Computed values

orthorhombic ZnInGaSnN4 [Aem2], Cm configuration, 100% heteroatomic pairs; PET-OMat-S (machine-learned potential); speed of sound (shear waves, polycrystal): 3.325 km s⁻¹; Debye temperature (elastic): 458.9 K